Simulation summary

We ran DFT-r2SCAN on an O atom (bonded to 1 Ga and 3 Zn; 3.21 Å from the defect) at interstitial H (charge +1; as a hydroxyl; nearest metals Zn at 2.4 Å, In at 2.6 Å, Zn at 2.6 Å, Zn at 2.8 Å and In at 2.9 Å) in InGaZnO4 in a low-density amorphous state at 5.24 g/cm³ (remark: such values missed their lab check; a learned potential made the glass) and found that its quadrupole coupling C_Q of ¹⁷O is 3.40 MHz and its field-gradient asymmetry η is 0.81.